Calculated properties

optB88-vdW//rev-vdW-DF2 gives adsorbed CH₃CH₂O on Ir(111) (cyclopentadienyl precoverage 1.9 nm⁻²) (supercell area of 1.61 nm²) (remark: the same calculation in rev-vdW-DF2 missed its lab check on clean surfaces; the layer has a lower arrangement that the search missed; the clean surface's cell may differ in width) an adsorption energy penalty vs. the clean surface (positive = weaker binding) of 0.03 eV.
r²SCAN with HSE06 band edges gives a Pd dopant on a Ti site (PdTi) in tetragonal BaTiO₃ [P4mm, No. 99] (remark: the perfect host is probably unstable at 0 K; less sure for a partly filled d or f shell; the host's gap is unsure) a (1-/0) acceptor level above the valence band of 1.79 eV, a (1-/0) acceptor level below the conduction band of 1.52 eV, a (2-/1-) double acceptor level above the valence band of 2.05 eV and a (2-/1-) double acceptor level below the conduction band of 1.26 eV.
r²SCAN+rVV10 gives the reaction Se-Se + HCl → Se-Cl + H-Se of one molecule with one Se-Se bond in amorphous GeSe2 (at one 2.44 Å bond picked as typical, with the attacked Se bonded to 1 Ge and 1 Se, and the leaving Se to 1 Ge and 1 Se at an angle of 93° to the bond, before the molecule comes) (remark: a learned potential made the glass) an atoms-in-molecules (AIM) charge on the Se undergoing attack of -0.28 e and a Bader charge on the leaving Se atom of -0.21 e.
r²SCAN+rVV10 gives a Mo atom (in Cl3HMoO; bonded to O and 3 Cl, and to 2 O of the surface) of the adsorbed product of the step O-MoCl4* + H2O → O-MoCl3(OH)* + HCl (earlier: MoCl5 binds at O-H and loses Cl as HCl) on hydroxylated monoclinic HfO2(-111), with 2.3 terminal OH and 2.3 bridging OH per nm² (coverage 0.76 per nm²) (remark: the product may have lower forms) a bond distance R(Mo–O) of 2.15 Å, a d_min(Mo–Cl) of 2.31 Å, a maximum Mo–Cl bond length of 2.51 Å, a shortest Mo–O_surf bond distance of 1.69 Å, a length of the longest bond from molybdenum to surface oxygen of 2.05 Å and a vertical offset Δz from the highest non-H atom of the pre-adsorption surface of 0.9 Å.
HSE06 ΔSCF on r²SCAN+rVV10 geometries predicts that an O atom (bonded to Mo; accepting an H bond from O) of intact adsorbed MoOCl4 on hydroxylated monoclinic ZrO2(-111), with 4.5 bridging OH per nm² (coverage 0.75 per nm²) (remark: not checked against measurements; a bond of the surface opens) has an O 1s binding energy minus that of O bonded to Mo in gaseous MoOCl₄ of -2.84 eV.
DD-RSH-CAM predicts that the Pt interstitial (Ptᵢ) in zincblende GaP (remark: a lower state may be missing; spin-orbit coupling matters here, and is left out; less sure for a partly filled d or f shell; a charge may not be stable; this method missed its lab check) has a (1+/2+) double donor level above the valence band of 0.09 eV and a (1+/2+) double donor level below the conduction band of 2.23 eV.
r²SCAN-D4//ωB97X-D3(BJ) predicts that the gas-phase dissociative electron attachment e⁻ + Sn(dmae)2 → Sn(dmae)⁻ (rearranged) + dmae (dmae: 2-dimethylaminoethoxo) (remark: not checked against measurements) has a thermochemical threshold at 0 K of 3.24 eV.
RPBE on r²SCAN geometries predicts that vacancy-mediated Mn diffusion in Ru₂Al₃ [I4/mmm, No. 139] (substitutional on the Al site, paired with V_Al) (remark: the same calculation in r2SCAN missed its lab check; an upper bound) has an extrinsic diffusion activation energy (fixed vacancy concentration) of 0.78 eV.
r²SCAN+rVV10 gives polar orthorhombic (Pca21) HfO2 with Ca on 3.12% of the cation sites, compensating vacancies on 1.56% of the O sites and uncompensated vacancies on 3.12% of the O sites (stress-free, one quasi-random Hf31CaO61 cell, uniform polarization reversal with the polar and spacer layers swapping roles) a cell volume per cation at the saddle point of 33.13 Å^3 and a computed VBM–CBM gap (at the transition state) of 1.64 eV.
binary-encounter-Bethe (BEB) theory on Hartree-Fock orbitals with an ωB97M-V threshold gives gaseous Cr(CO)4(OH2) (name: aquatetracarbonylchromium) (remark: not checked against measurements; its ionization threshold is unsure) a total ionization cross section at an incident electron energy of 50 eV of 14.5 Å², a total ionization cross section at an incident electron energy of 70 eV of 16.4 Å², a total ionization cross section at an incident electron energy of 100 eV of 16.9 Å², a total ionization cross section at an incident electron energy of 200 eV of 14.7 Å², a total ionization cross section at an incident electron energy of 500 eV of 9.36 Å² and a total ionization cross section at an incident electron energy of 1000 eV of 5.86 Å².
DFT (r2SCAN) predicts that an Hf atom dissolved interstitially in amorphous Ti₄₇N₃₃O₂₀ (relaxed from the largest voids, site-averaged) (remark: a learned potential made the glass) has a Bader partial charge of hafnium at the transition state of the lowest-activation-energy hop of 2.23 e, an atomic volume of Hf from Bader analysis, saddle point of the easiest hop of 11.9 Å^3, a magnetic moment on Hf at the transition state for the lowest-energy-barrier hop of 0 μ_B and a distance from Hf to its nearest atom at the easiest hop's saddle of 2.01 Å.
hybrid DFT (HSE06) predicts that the complex formed by a P dopant on a Si site and a vanadium dopant on a Si site in 4H-SiC (4H polytype, charge 0, spin 1, on the quasi-cubic site of Si and the quasi-cubic site of Si, about C1 symmetry, nucleus: C with 3 Si at 1.84 to 1.85 Å and 1 V at 2.05 Å, 2.05 Å from the atom with the most spin) has a ¹³C Fermi contact term a of -13.8 MHz, an anisotropic ¹³C HFC A_aniso (A∥ = A_iso + 2A_aniso) of 0.60 MHz, a spin-up minus spin-down electron count in the atom's Voronoi cell of -0.001 electrons, a s-projected spin magnetization within the atom's PAW sphere of -0.004 electrons and an atomic p spin population ρp (PAW sphere) of -0.019 electrons.
HSE06 on r²SCAN+rVV10 geometries predicts that Zn and Hf co-doped wurtzite GaN (8.33% and 8.33% of cation sites, respectively) ((0001) film, equibiaxial strain +2%, one SQS realization (Ga₄₀Zn₄Hf₄N₄₈), lowest unconstrained path found for polarization switching in 48 f.u.) has a computed VBM–CBM gap (at the transition state) of 2.61 eV.
DFT (r2SCAN) predicts that TiB₂ [P6/mmm, No. 191] (AlB₂-type, (101̄0)[1̄21̄0] shear, other stress components relaxed) has a strain along the plane normal under 21% shear of 2.2 %, a strain along the plane normal under 24.5% shear of 3.0 %, a strain along the plane normal under 28% shear of 4.0 %, a strain along the plane normal under 29.8% shear of 4.7 %, a strain along the plane normal under 30.6% shear of 5.1 % and a strain along the plane normal under 31.5% shear of 5.6 %.
DFT (r2SCAN) predicts that vacancy-compensated Ba-doped Pca2₁ Hf₀.₅Zr₀.₅O₂, Ba on 6.25% of cation sites and vacancies on 3.12% of O sites ((001) film with εxx = εyy = +2% in the film plane, one Hf₁₅Zr₁₅Ba₂O₆₂ SQS supercell, homogeneous reversal via space group Pbcm, O atoms traversing the cation planes) (remark: the same calculation in r2SCAN+rVV10 missed its lab check; real films switch at far lower fields) has an intrinsic coercive field for forward switching, from the steepest slope of the energy path of 16.9 MV/cm and a homogeneous-switching coercive field from the path's steepest slope, backward of 17.1 MV/cm.
rev-vdW-DF2 with spin-orbit coupling predicts that a bilayer of H-WSeTe (Se-W-Te from the bottom) on H-WSeTe (Te-W-Se from the bottom) in AbA CbC stacking (sites labeled bottom to top, uppercase for anions and lowercase for cations) (remark: not checked against measurements) has a zone-center VBM energy with the top-side vacuum level set to zero of -4.293 eV, a fraction of the VBM state localized on layer 1 from the bottom of 50 %, a fraction of the VBM state localized on layer 2 from the bottom of 50 %, an E_CBM at wave vector 0.58 × ΓK w.r.t. the vacuum above the top surface of -3.532 eV, a CBM weight on layer 1 from the bottom of 50 % and a CBM weight on layer 2 from the bottom of 50 %.
RPBE//rev-vdW-DF2 predicts that the reaction N2H4* → NH2NH* + H* on Mo(110) precovered with 2.3 acac per nm² (1.75 nm² cell, acac: acetylacetonate) (remark: the layer has a lower arrangement that the search missed) has a forward barrier Ea,fwd, referenced to the adsorbed reactant of 0.98 eV and a reverse barrier referenced to the products adsorbed separately of 1.64 eV.
HSE06 ΔSCF on r²SCAN+rVV10 geometries gives an O atom (in HO2; bonded to O, and to Si of the surface) of the adsorbed product of the step NH2* + H2O2 → OOH* + NH3 on amorphous Si₂N₂O slab with 1.7 NH₂/nm², 3.4 OH/nm² and 3.4 NH/nm² on its surface (coverage = 0.85/nm2) (remark: its lab check passed, but had no case like this; one small patch, and a learned potential made the glass; the surface is metastable, as it has a lower form; the product may have lower forms; less sure, as electrons probably drifted into a level that the hole pulls down) an O 1s BE (vs. E_vac of the adsorbate-free surface, one-point calibration to experiment) of 538.37 eV and an O 1s core-level shift with respect to the substrate line of 2.06 eV.
DFT (r2SCAN) gives dissolved La in MoC [P-6m2] (rich limits set by the pure elements or spontaneous vacancies, ignoring other compounds) (remark: this method missed its lab check; this route is in doubt) an equilibrium activation energy for diffusion by the Mo vacancy mechanism, relative to its most stable site (Mo-rich limit) of 7.61 eV and a C-rich equilibrium activation enthalpy of diffusion via V_Mo, with its most stable site as the zero of energy of 7.18 eV.
DFT (PBEsol) predicts that an NbOI2-type monolayer of TiOCl2 (in a form with no polar shift, on its own relaxed lattice) (remark: not checked against measurements) has an E − E_polar of 103.69 meV per 8-atom cell.
DFT (r2SCAN) gives an O atom (bonded to 1 In, 2 Ga and 1 Zn; 2.67 Å from the defect) at an O vacancy with one H 2.9 Å away (charge -1; as H on metal; the missing O was bonded to 2 In, 1 Ga and 1 Zn; the metals nearest to the vacant site are Ga at 1.4 Å, In at 2.0 Å, In at 2.2 Å, Zn at 2.4 Å and Ga at 3.2 Å) in amorphous In-Ga-Zn-O (In:Ga:Zn = 3:1:1) (remark: not checked against measurements; a learned potential made the glass; the structure isn't a minimum in HSE06; it may ionize in a larger cell; metals trap two of the electrons, and in HSE06 such forms are almost never as stable as charge +1; without the cell's charged background, about 0.2 eV higher per unit of positive charge; with the core hole its sign may differ) an O 1s BE shift (initial state only) vs. mean O BE of the defect-free film of 0.00 eV and a change in the atom's initial-state O 1s binding energy on introducing the defect of -0.21 eV.
r²SCAN+rVV10//rev-vdW-DF2 gives the reaction W((CH3)3CN)2(N(CH3)2)2(g) + 5 chd(g) → W(s) + 5 cyclo[CH2CH2CH2CH2CHCH](g) + 2 CH3C(CH2)CH3(g) + 4 HCN(g) (chd: 1,3-cyclohexadiene) (remark: this method missed its lab check, putting depositions too far uphill) a reaction energy (electronic) of 2.71 eV, a Gibbs free energy of reaction at 200 °C and 1 bar partial pressure of each gas of -1.16 eV, a Gibbs free energy of reaction at 300 °C and 1 bar partial pressure of each gas of -1.90 eV and a Gibbs free energy of reaction at 400 °C and 1 bar partial pressure of each gas of -2.63 eV.
DD-r²SCAN predicts that the Ge–Si complex (Ge_Si–Siᵢ) in c-Si (net magnetization 1 μB (q = +1), 0 μB (q = 0), metastable geometry for q = 0) (remark: one charge is never the lowest (negative U); it has rearranged away from the named sites) has a (0/1+) donor level above the valence band of 0.70 eV and a (0/1+) donor level below the conduction band of 0.45 eV.
HSE06 + one-dimensional multiphonon theory predicts that a Pd dopant on a Ti site (PdTi) in tetragonal SrTiO₃ [I4/mcm, No. 140] (overall spin moment 0 μB when the defect charge is 0, 1 μB when it is -1) (remark: the carrier changes its orbital on the way; depends on the cell's size; may include a distortion of the host itself; from an extrapolated curve; such values missed their lab check badly, and real capture can be far faster) has a direct nonradiative multiphonon electron capture cross section at T = 300 K, initial charge state 0 of 1.4e-16 cm², a direct nonradiative multiphonon electron capture cross section at T = 150 K, initial charge state 0 of 2.2e-16 cm², a direct nonradiative multiphonon electron capture cross section at T = 450 K, initial charge state 0 of 1e-16 cm², a direct multiphonon electron capture coefficient at 300 K for the defect in charge state 0 of 1.6e-09 cm³/s and an activation energy of the electron capture cross-section near 300 K, charge state 0 of -0.02 eV.
optB86b-vdW on r²SCAN geometries gives a Cr dopant on a Ni site (CrNi) in NiSi [Pnma, No. 62] (remark: not checked against measurements) a defect formation energy of dissolved Cr, chemical potentials fixed by bulk Cr and bulk Ni of 1.18 eV.
RPBE on rescaled r²SCAN geometries (VASP) gives P solute atom at an Ag lattice site, coherent TB on (111), in Ag [Fm3̄m, No. 225] (remark: not checked against measurements) an E_seg at the site nearest the fault plane, negative for binding of -0.015 eV.
DFT (r2SCAN) predicts that Nb_Ta in a-Ta₅₀Si₂₀N₃₀ (site average) (remark: a learned potential made the glass) has a net Bader charge of Nb of 1.14 e, a VB(Nb) of 14.2 Å^3, a magnetic moment on Nb of 0 μ_B and a shortest Nb–X distance (X = any atom) of 2.13 Å.
PBEsol + non-self-consistent spin-orbit coupling on rescaled r²SCAN geometries gives a suspended (001)-oriented film, 1.79 nm in thickness, of PtSi [Pnma, No. 62] (24-atomic-layer slab, both surfaces Si-terminated, unrelaxed spacing of 0.66 Å to the subsurface Pt layer, T = 300 K, transport along [010]) (remark: not checked against measurements) a ballistic conductance per unit width at E − EF = -0.2 eV of 10.8 G₀/nm, a ballistic conductance per unit width at E − EF = -0.1 eV of 10.6 G₀/nm, a ballistic conductance per unit width at E − EF = +0.1 eV of 9.68 G₀/nm and a ballistic conductance per unit width at E − EF = +0.2 eV of 9.46 G₀/nm.
rev-vdW-DF2//r²SCAN+rVV10 predicts that the etch step NF3(g) → F (on 1 Ti) + F (on 2 Ti) + NF (on 1 O), which frees NOF, with the surface's Ti-O and Ti-O parted (NF3 breaking its N-F bond) on bare anatase TiO₂(101) (1.16 nm² supercell) (remark: not checked against measurements) has an energy of adsorption before the reaction step (negative if bound) of -0.30 eV and a ΔE_rxn (separated reactants → product) of -3.68 eV.
PBE0-D3(BJ)/SMD//B3LYP-D4 with 12 explicit outer waters gives [Ni(H₂O)₆]²⁺ + C₆H₁₈N₄ = [Ni(C₆H₁₈N₄)(H₂O)₂]²⁺ + 4 H₂O (aqueous) (ligand, in any protonation state: triethylenetetramine) (remark: the same calculation in ωB97M-V/SMD missed its lab check; the method's mean absolute error on like measurements is 3.3 log units) a base-10 logarithm of the binding constant K at 25 °C of 23.1.
HSE06-D3(BJ)//r²SCAN+rVV10 predicts that the reaction PH3(g) + Cl* → PH2* + HCl(g) (exchange with a surface group; the molecule's H atom bonds to the surface group's Cl atom, and the rest of the molecule stays on the surface) at a surface Al atom on otherwise clean AlSb(110) (a neighbouring Sb bears H, 1.61 nm² cell) (remark: not checked against measurements) has an energy of adsorption before reaction, with negative values for bound states of -1.34 eV and an E(separated products) − E(separated reactants) of 1.00 eV.
PBEsol on r²SCAN+rVV10 geometries predicts that a free-standing (001) film of 6 cation layers cut from monoclinic (P21/c) HfO2 (2×1 cell, bare, doped with 1 Ce for Hf per 53 Å² cell, dopants in the outermost cation layer) (remark: not checked against measurements) has a solution energy per Ce from fluorite-type (C1) CeO₂, precipitating monoclinic HfO₂ of -0.406 eV per Ce and a change in vacuum-level offset upon doping (face nearer the dopants minus far face) of -0.68 eV.